Calculated properties

formula & system & method & remark & result \\
\hline
bare TiN(100) & Mo(CO)6 adsorbed on a full inhibitor layer of 1,2,4-triazole (bound by triazole → C2H2N3* + ½ H2; 5.6 per nm²), less one molecule per cell,, 1.78 nm² cell & r2SCAN+rVV10 & - & shortest distance from the molecule's O to the surface's Ti 2.77 Å; height of the precursor's Mo relative to the undisturbed layer's topmost non-H atom 1.6 Å; net Bader charge of the adsorbed molecule -0.02 e \\
OH-terminated amorphous SiO$_2$ (4.1 OH nm⁻²) & bis(1-dimethylamino-2-propoxo)nickel adsorbed on a full inhibitor layer of (dimethylamino)trimethylsilane (bound by SiMe3(NMe2) + H* → SiC3H9* + C2H7N; 2.8 per nm²), less one molecule per cell,, in-plane cell area 1.45 nm² & rev-vdW-DF2//r2SCAN+rVV10 & not checked against measurements; one patch of a glass that a learned potential made; the slab has a lower form & molecular adsorption energy, E(surface + molecule) − E(surface) − E(molecule) -0.79 eV \\
OH-terminated amorphous HfO$_2$ (6.7 OH nm⁻²) & (cyclopentadienyl)tris(dimethylamido)hafnium adsorbed on a full inhibitor layer of benzotriazole (bound by benzotriazole + OH* → C6H4N3* + H2O; 4.2 per nm²), in-plane cell area 1.19 nm² & transition-state theory on optB88-vdW//r2SCAN+rVV10 & not checked against measurements; one patch of a glass that a learned potential made; with estimated vibrations & activation energy of non-dissociative desorption at 250 °C (Arrhenius) 1.08 eV; log10 of the rate constant for non-dissociative desorption in s⁻¹ at 150 °C 6.3; log10 of the rate constant for non-dissociative desorption in s⁻¹ at 250 °C 8.7; log10 of the rate constant for non-dissociative desorption in s⁻¹ at 350 °C 10.4 \\
clean tungsten (110) surface & reaction C9H13O3Si* + H2O → SiPh(OMe)3 + OH* at a full inhibitor layer of trimethoxy(phenyl)silane (bound by SiPh(OMe)3 → SiC9H13O3* + ½ H2; 1.3 per nm²), in-plane cell area 1.48 nm² & RPBE//r2SCAN+rVV10 & r2SCAN+rVV10 missed its lab check on layers' densities and losses; some of the layer's molecules broke further as it was packed & final-state energy with products adsorbed, relative to reactants at infinite separation -0.68 eV; reaction energy between isolated reactants and isolated products -0.84 eV; product desorption energy -0.16 eV \\